We ran r2SCAN on HSE06 geometries on a Tc_Al center in corundum (Al2O3) (charge -1, spin 1/2, about C3 symmetry, nucleus: O with 3 Al at 1.81 to 1.98 Å and 1 Tc at 2.10 Å, 2.1 Å from the atom with the most spin, mean of 3 alike) (remark: in a test radical the isotropic part was over 25% off the all-electron value) and found that its Fermi contact hyperfine coupling a_iso of ¹⁷O is -1.82 MHz and its axial component of the ¹⁷O hyperfine tensor, (A∥ − A_iso)/2 is -3.35 MHz.
We ran r2SCAN on HSE06 geometries on a nearest-neighbor Al_Zr–Al_Zr pair in monoclinic ZrO2 in P21/c, no. 14 (charge -1, spin 1/2, about C1 symmetry, nucleus: O with 1 Al at 1.92 Å and 1 Zr at 2.22 Å, with the most spin) (remark: this charge is never the stable one; in a test radical the isotropic part was over 25% off the all-electron value) and found that its Fermi contact hyperfine coupling a_iso of ¹⁷O is -98.9 MHz and its axial component of the ¹⁷O hyperfine tensor, (A∥ − A_iso)/2 is -109 MHz.
When a nearest-neighbor Al_Zr–N_O pair in ZrHfO4 in Pc, no. 7 (polar orthorhombic phase, Hf and Zr in alternate (001) planes, charge +3, spin 1/2, on the O site with 1 Hf and 2 Zr at a mean 2.11 Å, about C1 symmetry, nucleus: O with 1 Al at 1.90 Å, 1 Zr at 2.16 Å and 2 Hf at 2.22 to 2.27 Å, 2.59 Å from the atom with the most spin) is calculated with DD-PBE0 on HSE06 geometries, the Fermi contact hyperfine coupling a_iso of ¹⁷O is -0.58 MHz, the axial component of the ¹⁷O hyperfine tensor, (A∥ − A_iso)/2 is -2.12 MHz, the ¹⁷O quadrupole coupling constant is -2.04 MHz and the net unpaired spin inside the atomic Voronoi polyhedron is 0.011 electrons.
We ran PBEsol on HSE06 geometries on a Fe_La center in hexagonal La2O3 in P-3m1, no. 164 (charge +2, spin 7/2, about Cs symmetry, nucleus: O with 1 Fe at 1.91 Å and 3 La at 2.48 to 2.62 Å, 1.91 Å from the atom with the most spin, mean of 2 alike) (remark: not a gapped ground state in this method) and found that its Fermi contact hyperfine coupling a_iso of ¹⁷O is -5.51 MHz, its axial component of the ¹⁷O hyperfine tensor, (A∥ − A_iso)/2 is -0.83 MHz, its ¹⁷O quadrupole coupling constant is -1.76 MHz and its net unpaired spin inside the atomic Voronoi polyhedron is 0.248 electrons.
When N on O's site next to interstitial Cu in monoclinic HfO2 in P21/c (charge -1, spin 1/2, on the O site with 4 Hf at a mean 2.20 Å, about C1 symmetry, nucleus: O with 4 Hf at 2.11 to 2.29 Å, 2.87 Å from the atom with the most spin) is calculated with HSE06 (remark: this charge is never the stable one), the Fermi contact hyperfine coupling a_iso of ¹⁷O is -16.4 MHz, the axial component of the ¹⁷O hyperfine tensor, (A∥ − A_iso)/2 is -7.82 MHz, the ¹⁷O quadrupole coupling constant is -0.46 MHz, the η_EFG is 0.16, the net unpaired spin inside the atomic Voronoi polyhedron is 0.069 electrons and the s-orbital spin population in the atom's PAW sphere is 0.002 electrons.
We ran r2SCAN on HSE06 geometries on a nearest-neighbor Hf_Si–Zr_Si pair in low quartz (SiO2) (charge -1, spin 1/2, about C1 symmetry, nucleus: O with 1 Si at 1.59 Å and 1 Hf at 1.95 Å, 4.65 Å from the atom with the most spin) (remark: a lower, rearranged state exists; in a test radical the isotropic part was over 25% off the all-electron value) and found that its Fermi contact hyperfine coupling a_iso of ¹⁷O is -22.9 MHz and its axial component of the ¹⁷O hyperfine tensor, (A∥ − A_iso)/2 is -3.07 MHz.
When a nearest-neighbor P_Si–Ti_Hf pair in HfSiO4 in I41/amd, no. 141 (charge -3, spin 1, about C1 symmetry, nucleus: O with 1 Si at 1.60 Å, 1 Ti at 2.10 Å and 1 Hf at 2.13 Å, 2.1 Å from the atom with the most spin) is calculated with PBEsol on HSE06 geometries, the Fermi contact hyperfine coupling a_iso of ¹⁷O is 6.39 MHz, the axial component of the ¹⁷O hyperfine tensor, (A∥ − A_iso)/2 is -0.05 MHz, the ¹⁷O quadrupole coupling constant is -2.40 MHz and the net unpaired spin inside the atomic Voronoi polyhedron is 0.045 electrons.
When a S_O center in rock-salt MgO (charge +3, spin 1/2, about C1 symmetry, nucleus: O with 6 Mg at 2.10 to 2.17 Å, 2.84 Å from the atom with the most spin) is calculated with r2SCAN on HSE06 geometries (remark: this charge is never the stable one; in a test radical the isotropic part was over 25% off the all-electron value), the Fermi contact hyperfine coupling a_iso of ¹⁷O is -16.1 MHz and the axial component of the ¹⁷O hyperfine tensor, (A∥ − A_iso)/2 is -15.7 MHz.
We ran HSE06 on a nearest-neighbor P_Si–Y_Zr pair in ZrSiO4 in I41/amd, no. 141 (charge +1, spin 1/2, about Cs symmetry, nucleus: O with 1 Si at 1.63 Å and 2 Zr at 2.15 to 2.27 Å, 2.72 Å from the atom with the most spin, mean of 2 alike) and found that its Fermi contact hyperfine coupling a_iso of ¹⁷O is -4.55 MHz, its axial component of the ¹⁷O hyperfine tensor, (A∥ − A_iso)/2 is -6.57 MHz, its ¹⁷O quadrupole coupling constant is -2.51 MHz, its η_EFG is 0.72, its net unpaired spin inside the atomic Voronoi polyhedron is 0.036 electrons and its s-orbital spin population in the atom's PAW sphere is 0.001 electrons.
We ran PBEsol on HSE06 geometries on Mg on Ga's site next to Mg on Ga's site in beta-Ga2O3 in C2/m (charge 0, spin 1, on the Ga site with 4 O at a mean 1.84 Å and the Ga site with 6 O at a mean 2.00 Å, about C1 symmetry, nucleus: O with 1 Ga at 1.88 Å and 2 Mg at 1.97 to 2.08 Å, with the most spin) and found that its Fermi contact hyperfine coupling a_iso of ¹⁷O is -14.4 MHz, its axial component of the ¹⁷O hyperfine tensor, (A∥ − A_iso)/2 is -44.3 MHz, its ¹⁷O quadrupole coupling constant is -7.87 MHz and its net unpaired spin inside the atomic Voronoi polyhedron is 0.585 electrons.
When Si on Y's site next to a vacancy of Y in cubic Y2O3 in Ia-3 (charge -1, spin 1/2, on the Y site with 6 O at a mean 2.28 Å and the Y site with 6 O at a mean 2.28 Å, about C1 symmetry, nucleus: O with 2 Y at 2.19 to 2.21 Å, with the most spin) is calculated with DD-PBE0 on HSE06 geometries (remark: this charge is never the stable one), the Fermi contact hyperfine coupling a_iso of ¹⁷O is -38.7 MHz, the axial component of the ¹⁷O hyperfine tensor, (A∥ − A_iso)/2 is -130 MHz, the ¹⁷O quadrupole coupling constant is -16.1 MHz and the net unpaired spin inside the atomic Voronoi polyhedron is 0.906 electrons.